Computed values

Within HSE06 hybrid DFT, rhombohedral ScCdSbS (R3m) (remark: doubtful: it includes the strain energy of another functional's geometry) is found to have a ΔE$_{f}$ of -0.7 eV/atom. trigonal V$_{2}$ErTl$_{3}$O$_{8}$ (P$\bar{3}$m1) was studied in DFT (PBEsol), where its ΔE$_{f}$ equals -2.1 eV/atom. rhombohedral BiAuS$_{2}$ (R$\bar{3}$m) was studied in RPA@r2SCAN, where its ΔE$_{f}$ equals -0.1 eV/atom. Within DFT (PBEsol), hexagonal CuNiLa$_{2}$Ge$_{2}$ (P$\bar{6}$m2) is found to have a ΔE$_{f}$ of -0.7 eV/atom. Cs2RbAsF6 (Fm-3m) was studied in LAK, where its ΔE$_{f}$ equals -2.8 eV/atom. orthorhombic Zn$_{3}$CdSe$_{3}$Te (Imm2) was studied in DFT (PBEsol), where its ΔE$_{f}$ equals -0.5 eV/atom. Sc4MgZnGa2 (P4/mmm) was studied in DFT (PBEsol), where its ΔE$_{f}$ equals -0.5 eV/atom. ZrPoTe (P63mc) was studied in TM (remark: doubtful: it includes the strain energy of another functional's geometry), where its ΔE$_{f}$ equals -0.8 eV/atom. Within r2SCAN meta-GGA, monoclinic Ta$_{2}$TiSe$_{4}$ (C2/m) is found to have a ΔE$_{f}$ of -1.0 eV/atom. Within PET-OMat-S (machine-learned potential), tetragonal NiCo$_{2}$Ir (I4/mmm) is found to have a ΔE$_{f}$ of 0.0 eV/atom. Within r2SCAN meta-GGA, GeHfO3 (Pm-3m) (remark: doubtful: two programs disagree under PBEsol) is found to have a ΔE$_{f}$ of -2.3 eV/atom. Within r2SCAN meta-GGA, Cs2TaSBr5 (I4mm) is found to have a ΔE$_{f}$ of -1.7 eV/atom. trigonal V$_{2}$ErRb$_{3}$O$_{8}$ (P$\bar{3}$m1) was studied in r2SCAN meta-GGA (remark: not the ground state), where its ΔE$_{f}$ equals -2.9 eV/atom. Within DFT (PBEsol), cubic W$_{2}$TiTa (Fm$\bar{3}$m) is found to have a ΔE$_{f}$ of 0.0 eV/atom. Within PET-OMat-S (machine-learned potential), UCo2Ge2 (I4/mmm) is found to have a ΔE$_{f}$ of -0.3 eV/atom. tetragonal Mn$_{3}$SiTe$_{4}$ (I$\bar{4}$2m) was studied in DFT (PBEsol) (remark: not the ground state), where its ΔE$_{f}$ equals 0.2 eV/atom. Fe4PtPd2Ni3 (P4mm) was studied in HSE06 hybrid DFT, where its ΔE$_{f}$ equals -0.2 eV/atom. Within r2SCAN meta-GGA, Pt3Ni2GeSi4 (Amm2) is found to have a ΔE$_{f}$ of -0.3 eV/atom. Within TPSS, trigonal AlGa$_{2}$NP$_{2}$ (P3m1) (remark: doubtful: it includes the strain energy of another functional's geometry) is found to have a ΔE$_{f}$ of -0.3 eV/atom. Within r2SCAN meta-GGA, CS2 (P42/mnm) (remark: doubtful: it includes the strain energy of another functional's geometry) is found to have a ΔE$_{f}$ of 0.2 eV/atom. Within DFT (PBEsol), tetragonal Ru$_{5}$ZrSi$_{4}$ (P4/mmm) is found to have a ΔE$_{f}$ of -0.7 eV/atom. Within RPA@r2SCAN, trigonal ScAgSe$_{2}$ (P3m1) is found to have a ΔE$_{f}$ of -1.2 eV/atom. Within HSE06 hybrid DFT, trigonal WTiZrTe$_{6}$ (P$\bar{3}$1m) (remark: doubtful: it includes the strain energy of another functional's geometry) is found to have a ΔE$_{f}$ of -0.5 eV/atom. orthorhombic Al$_{7}$Cu$_{2}$Ni$_{5}$ (Cmmm) was studied in OFR2 (remark: doubtful: it includes the strain energy of another functional's geometry), where its ΔE$_{f}$ equals -0.5 eV/atom.